First-principles data

crystal, symmetry, system, theory, remark, result
Ga2O3 in the amorphous state, -, "Ga atom (bonded to 4 O at 1.80 to 1.89 Å) (the higher in coupling of 2 such), defect-free, melt-quenched sample 7", HSE06 on r2SCAN geometries, "such values missed their lab check; a learned potential made the glass; the sign means little, as η is near 1", quadrupole interaction constant C_Q of the ⁷¹Ga nucleus 19.9 MHz
C-type lanthana, -, "palladium-for-lanthanum substitution (Pd_La), Wyckoff 8a site, 6-fold coordinated by O, mean neighbour distance 2.45 Å", r2SCAN with HSE06 band edges, a charge may not be stable; such peaks were too low in GaN, peak emission energy Eem for electron capture at charge 0 (if radiative) 1.49 eV
solid Tb(diglyme)(hfac)3, -, "molecular crystal, space group Pna21, 4 formula units per primitive cell", r2SCAN+rVV10//rev-vdW-DF2, the same calculation in rev-vdW-DF2 missed its lab check on differences between like compounds, energy of sublimation in the static-lattice approximation 174.5 kJ/mol; ΔH_sub(298 K) estimated as ΔE_static − 2RT 169.5 kJ/mol
baddeleyite (zirconium dioxide), -, "fluorine-niobium pair (F_O–Nb_Zr), charge 0, spin 1, on the O site with 3 Zr at a mean 2.09 Å, about C1 symmetry, nucleus: Zr with 7 O at 2.06 to 2.27 Å, 3.38 Å from the atom with the most spin", DD-PBE0 on HSE06 geometries, -, spin-up minus spin-down electron count in the atom's Voronoi cell 0.010 electrons
Ga-Zn-O in the amorphous phase (Ga:Zn at. ratio 2:1), -, "O atom (neighbours Ga at 1.84 Å (which has 4 O), Ga at 1.87 Å (3 O), Zn at 1.95 Å (4 O); 2.62 Å from the defect) at an O vacancy holding two H (charge 0; as two H on metals; the missing O was bonded to 2 Ga and 1 Zn; nearest metals Ga at 1.7 Å, Ga at 1.9 Å, Zn at 2.0 Å, Zn at 3.0 Å and Ga at 3.1 Å)", LAK on r2SCAN geometries, such values missed their lab check; a learned potential made the glass, ¹⁷O quadrupole coupling constant (C_Q) 4.88 MHz; electric-field-gradient (EFG) asymmetry η 0.68
Al7BN8, Cm, "W on B's site, an ordered alloy, with the pure elements as reservoirs", HSE06, a hybrid suits this metal reservoir poorly; not checked against measurements, defect formation energy at the valence band maximum (q = -1) 7.37 eV
an extra Mo atom in amorphous sp²-bonded BN, -, "charge +3, mean over cells' lowest sites", r2SCAN, this method missed its lab check; the glass is a bond-switching model; the guest binds to a flaw of the glass in some cells, minimum interatomic distance to Mo 2.01 Å
single interstitial La atom in a-GeO2, -, "charge state +1, averaged over cells", HSE06 on r2SCAN geometries, not checked against measurements; a learned potential made the glass; a lower path may be missing, migration barrier over 10 Å from the lowest-energy site 3.32 eV
O vacancy near the amorphous Al2O3/amorphous SiO2 interface, -, distance from interface 1 into the amorphous Al2O3: 5.2 Å, r2SCAN, one site in one model; the glass itself may hold the carrier; the same calculation in HSE06 missed its lab check, "Et − Ev (0/-2), a-Al2O3 4.23 eV"
p(2×1)-O/Mo(110) with O at 0.5 ML in 3-fold hollow sites, -, "one impact of a neutral 50 eV Ar atom, along the normal, straight-in line passing 0.72 Å from O (z = +1.1 Å) and 0.97 Å from Mo (z = −0.1 Å), z from the top, slab at 0 K", RPBE on r2SCAN geometries, "not checked against measurements; one trajectory, not a mean", "energy of the relaxed post-impact slab and all outgoing species at rest, relative to the initial slab plus the isolated projectile 0.52 eV"
NiSi, Pnma, "randomly placed S atoms on Si sites, 6.2 per 100 lattice sites, or 12% of the Si sites", PBEsol, -, typical nearest-neighbor distance d(S–S) 3.23 Å; typical shortest S–Si distance for each S atom 2.74 Å; typical shortest S–Ni distance for each S atom 2.20 Å; typical nearest-neighbor distance d(Si–Si) 2.64 Å; typical shortest Si–Ni distance for each Si atom 2.27 Å; typical nearest-neighbor distance d(Ni–Ni) 2.62 Å
"substitutional nitrogen (N_O) near the interface in an amorphous Al2O3-on-InGaZnO4 stack, both layers amorphous", -, "3-coordinated site (all Al) in amorphous Al2O3, 5.2 Å away from interface 2", HSE06, one site in one model, "net magnetic moment (spin only) in charge state +3 0.00 Bohr magnetons; minimum bond length at the N atom (N–O bond), charge state +3 1.392 Å; Q(N) from IAO analysis, charge state +3 -0.18 e"
zirconium, "P63/mmc, no. 194", chromium interstitial (Cr_i), r2SCAN, not checked against measurements, "dissolution energy of Cr, referenced to bulk Cr 2.36 eV"
reactant complex (RC) for the ligand-exchange reaction ZrH2Cl2 + BH3 → ZrH3Cl + BH2Cl in the gas phase, -, in the singlet electronic state, r2SCAN-D4//ωB97X-D3(BJ), not checked against measurements, "enthalpy minus the summed enthalpies of the isolated reactants, all at 298 K -246.5 kJ/mol"
O diffusion along the coincidence interface of Cu(111) with N-terminated WC-type TaN(0001), -, "matched at 4:3 surface cells, rotated by 30°, TaN strained by -0.6% and -0.6%", RPBE, the same calculation in r2SCAN missed its lab check; an idealized interface, "substitutional O energy relative to the most stable O site there 0.00 eV; relative energy of interstitial O, referenced to the most stable O state there 0.18 eV"
InF3 surface with (01-12) orientation, -, "ligand transfer F* + HCOOH → HCOO* + HF, which hands HCOO to a top In atom (originally bonded to 6 F), 1.17 nm^2 surface supercell", HSE06-D3(BJ)//r2SCAN+rVV10, r2SCAN+rVV10 missed its lab check on barriers; a lower path may exist; the barrier may be largely the molecule's release from another site, "energy barrier from the adsorbed state 1.16 eV; ΔETS (relative to the separated reactants) 0.03 eV; activation energy of the reverse reaction, measured from the adsorbed products 0.30 eV"
"fluorinated bixbyite In2O3(111), with 10.1 F per nm²", -, "recoil ejection of O from the surface, kick along the outward normal to the O atom, which has 3 O-In bonds to the surface and lies 1.27 Å below the highest atom, 1.78 nm² cell at 0 K", r2SCAN molecular dynamics, "not checked against measurements; from the kinematics of one elastic head-on hit from behind, so not a sputtering threshold", lowest helium ion kinetic energy that can impart the threshold recoil 11.0 eV; lowest neon ion kinetic energy that can impart the threshold recoil 7.11 eV; lowest argon ion kinetic energy that can impart the threshold recoil 8.58 eV; lowest krypton ion kinetic energy that can impart the threshold recoil 13.0 eV; lowest xenon ion kinetic energy that can impart the threshold recoil 18.1 eV; threshold electron energy for knock-on ejection 48.8 keV
tantalum, "Im-3m, no. 229", "phosphorus interstitial (P_i), P_PH3 = P_H2 = 1 bar, solid solution only, compounds not considered", RPBE on rescaled r2SCAN geometries, "not checked against measurements; beyond the dilute limit, so only a formal value", log₁₀ solubility of P (P/host atomic ratio) at 800 °C -0.9
"hexagonal MoTe2 (2H, P63/mmc) with 12.5% V occupancy of the Mo site (1.6×10²¹ V atoms/cm³)", -, "ordered uncharged dopants in a bulk layered crystal, r2SCAN+rVV10-optimized lattice of the undoped material, spin-orbit effects ignored", TASK on r2SCAN+rVV10 geometries, not checked against measurements; its carriers are neither clearly free nor bound, change in energy on doping of the lowest minority-spin level arising from the splitting of the conduction band edge 0.093 eV; spectral weight (SW) of the lowest-energy minority-spin level arising from CBM splitting 78 %; energy of the second-lowest minority-spin CBM-derived level relative to the undoped CBM 0.370 eV; spectral weight of the next-to-lowest minority-spin level formed by the splitting of the bottom of the conduction band 7 %
polar Pca2_1 Hf0.5Zr0.5O2(001) slab between the Ti faces of two TiN(111) electrodes shorted together, -, "8 cation planes thick, ordered alloy, rock-salt TiN strained to fit the film, abrupt single-domain model, polarization counted from cubic fluorite, with Sc in place of all the outermost cations and 1/2 O removed for each outermost cation at its top interface, at the bottom electrode", RPBE on r2SCAN+rVV10 geometries, the same calculation in r2SCAN+rVV10 missed its lab check; electrons in the film probably pin an interface's barrier; includes any change in the interface's bonding, ΔφBn on switching P from pointing toward the electrode to pointing away from it 0.41 eV
CuZn, "Pm-3m, no. 221", fully relaxed (110)[1-11] shear deformation, RPBE, "the same calculation in r2SCAN missed its lab check; so low a stress is rough, and there may be a later peak", ideal shear strength (first maximum of the true stress) 0.41 GPa
diamond cubic Si, Fd-3m, "Ga on Si's site next to S on Si's site, charge 0, spin 1/2, about C3v symmetry, nucleus: Si with 4 Si at 2.35 to 2.37 Å, 3.78 Å from the atom with the most spin, mean of 6 alike", HSE06, probably depends on the cell's size; the isotropic part lacks core polarization, eigenvalue of A(²⁹Si) closest to zero -16.1 MHz; ²⁹Si A-tensor principal component of second-largest magnitude -17.2 MHz; ²⁹Si principal hyperfine coupling constant of largest magnitude -19.3 MHz
"m-HfO2(-111) surface, adsorbate-free", -, "reaction BCl3 → BCl2* + Cl* (dissociative adsorption), slab area 1.31 nm² per cell", r2SCAN+rVV10, charges from the smooth valence density, "net Bader charge on the gas-derived atoms at the transition state 0.08 e; total atomic charge from Bader analysis of the atoms that came from the gas, products adsorbed 0.11 e"
perovskite SrZrO3 with 1 Y substituting for Zr and 1 H interstitial per 8 formula units, -, "most favorable arrangement found, cell and ions relaxed, space group P1, referred to pseudo-cubic axes a ≤ b ≤ c", PBEsol on r2SCAN+rVV10 geometries, not checked against measurements, site-averaged aa component of the H Born effective charge tensor 1.30 e; mean H BEC along b 0.33 e; average Born effective charge of H along the c axis 0.28 e